Simulation summary

Calculations on the Mg$_\text{Si}$-P$_\text{Si}$ complex in β-silicon nitride in P6$_{3}$/m (C1-symmetric defect with net charge 0) with PBEsol at r2SCAN's lattice yield a length of the shortest P–N bond at the defect center of 1.571 angstrom.
With transition-state theory on RPBE//r2SCAN+rVV10, we obtain for the reaction In(CH3)3(g) + H* → In(CH3)2* + CH4(g) (exchange with a surface group; the molecule's C atom bonds to the surface group's H atom, and the rest of the molecule stays on the surface) at a surface P atom on H-covered InP(001)-2×2 (one H on each dimer, 1.39 nm² cell) (remark: not checked against measurements) a log10 of the reaction rate per free site in s⁻¹ from the gas at 1 Torr and 400 °C of -7.4, a log10 of the reaction rate per free site in s⁻¹ from the gas at 1 Torr and 550 °C of -6.0 and a log10 of the reaction rate per free site in s⁻¹ from the gas at 1 Torr and 700 °C of -5.0.
With PBEsol + Boltzmann transport with a constant mean free path, we obtain for CaZn5 in P6/mmm (r2SCAN structure) (remark: the same calculation in r2SCAN missed its lab check) a Hall carrier concentration n$_{H}$ at 295 K (from the magnitude of the mean R$_{H}$) of 5.46 ×10²² cm⁻³ and a Hall mobility at 295 K normalized to a 1 nm mean free path of 0.971 cm² V⁻¹ s⁻¹.
Calculations on the band of the Hf-Cl stretch of Cl bonded to Hf (one mode per cell) at the reacting site after the step Hf-O-H* + HfCl4 → Hf-O-HfCl3* + HCl (earlier: HfCl4 binds at O-H and loses Cl as HCl, then H2O replaces the grafted group's Cl with OH, releasing HCl (three times)) on alpha-cristobalite SiO$_{2}$ (101) surface carrying 4.9 × 10¹⁴ single silanols/cm² (A$_{cell}$ = 1.6 nm²) with r2SCAN+rVV10 (remark: the product may have lower forms; less sure, as it couples to atoms that were held) yield a portion of the band attributable to the stated motion of 67 %.